formula  space group  system  functional  remark  result
C15 TiCr2  -  -  MS-B86bl  -  density of states within about 0.4 eV of the Fermi level 0.641 states/eV per atom
TiRh5As  P4/mmm  -  r2SCAN  -  density of states within about 0.4 eV of the Fermi level 0.742 states/eV per atom
monoclinic Ta2NbMoCo12  #5  neutral missing Co atom (site 3 of 6), 32 atoms per supercell  PBEsol  -  density of states within about 0.4 eV of the Fermi level 1.045 states/eV per atom
tetragonal Co2Ni3Si10  #139  Al replacing Si (site 3 of 3), with 2.5% aluminum  PBEsol  -  density of states within about 0.4 eV of the Fermi level 0.182 states/eV per atom
Ta2Si  I4/mcm  Ni substituting for Ta, 1 in 16  PBEsol  -  density of states within about 0.4 eV of the Fermi level 0.578 states/eV per atom
tetragonal TaCo3  #139  Mo replacing Ta, with 20% molybdenum  r2SCAN  -  density of states within about 0.4 eV of the Fermi level 0.869 states/eV per atom; spin polarisation near the Fermi level -59.44 %; net spin moment of the cell 14.39 μB; largest spin moment on one atom 1.329 μB
rhombohedral Ta4W3  #166  Hf replacing Ta (next to 4 Ta and 4 W), substitution level 1/16  r2SCAN  -  density of states within about 0.4 eV of the Fermi level 0.829 states/eV per atom
Mg4Cd4S4Te3Se  I4/mmm  -  PBEsol  -  density of states within about 0.4 eV of the Fermi level 0.134 states/eV per atom; shear modulus (Hill average) 34.17 GPa; Young's modulus (Hill average) 87.53 GPa; highest zone-centre vibration of the computed cell 284.8 cm⁻¹; Poisson's ratio (Hill average) 0.281; longitudinal speed of sound in a polycrystal 4.596 km/s
orthorhombic Co2Te2ClBr  #25  neutral Te-on-Co antisite (next to 2 Br and 4 Te), 24 atoms per supercell  BEEF-vdW  doubtful  density of states within about 0.4 eV of the Fermi level 0.499 states/eV per atom; net spin moment of the cell 0.014 μB
triclinic NbSnS2Se2  #2  -  r2SCAN+D3(BJ)  -  density of states within about 0.4 eV of the Fermi level 0.363 states/eV per atom
MAX-phase Ti2GaC  -  Tl replacing Ga, substitution level 1/8  r2SCAN  -  density of states within about 0.4 eV of the Fermi level 0.355 states/eV per atom
hexagonal Zr5Sn3C  #193  -  r2SCAN+rVV10+SOC  -  density of states within about 0.4 eV of the Fermi level 0.520 states/eV per atom